DFT results

PBEsol gives the band of the antisymmetric Si-Cl stretch of Cl bonded to Si (one mode per cell) at the reacting site after the step O-H* + Si(nPr)Cl3 → O-Si(nPr)Cl2* + HCl on a-SiO2 with 4.1 surface OH sites per nm² (cell area 1.5 nm²) (remark: such values missed their lab check in r2SCAN+rVV10; one small patch, and a learned potential made the glass; the product may have lower forms) a harmonic wavenumber of 554 cm-1.